Computed values

As-doped NiSi(212)/Si(001) interface (As on Si site) (0.56×10¹⁴ atoms/cm²) was studied in r2SCAN (remark: a nearly equal site gives another shift; the contact is strongly strained; the reference site may not be converged; an idealized interface; this method failed its lab check), where its segregation energy (from the interior of Si) equals -0.61 eV and its segregation energy (from the interior of NiSi) equals -0.92 eV.

Within r2SCAN, P-doped NiGe(010)/Ge(001) interface (P on Ge site) (1.55×10¹⁴ atoms/cm²) (remark: the reference site may not be converged; a lone dopant may differ; an idealized interface; this method failed its lab check) is found to have a segregation energy (from the interior of Ge) of -1.28 eV, a segregation energy (from the interior of NiGe) of -0.23 eV and a partition energy (inside NiGe less inside Ge) of -1.05 eV.

Se in place of Si at the interface of Sc3Si5(11-20) on Si(001) (0.56×10¹⁴ per cm²) was studied in r2SCAN (remark: an idealized interface; this method failed its lab check), where its segregation energy (from the interior of Si) equals -2.93 eV, its segregation energy (from the interior of Sc3Si5) equals -0.53 eV and its shift of the electron barrier (doped less clean) equals 0.01 eV.

Within r2SCAN, Ga-doped WSi2(110)/Si(111) interface (Ga on Si site) (0.49×10¹⁴ atoms/cm²) (remark: a nearly equal site gives another shift; the contact is strongly strained; an idealized interface; this method failed its lab check) is found to have a segregation energy (from the interior of Si) of -0.75 eV and a segregation energy (from the interior of WSi2) of -0.69 eV.